{"formula": "ordered TiGe0.5Si1.5", "sg": "Cm", "xc": "r2SCAN", "mean distance from the Ti site to its 10 nearest neighbours [Å]": 2.709}
{"formula": "TiAu4Ag intermetallic", "sg": "C2/m", "xc": "PBEsol", "mean distance from the Ti site to its 10 nearest neighbours [Å]": 2.825}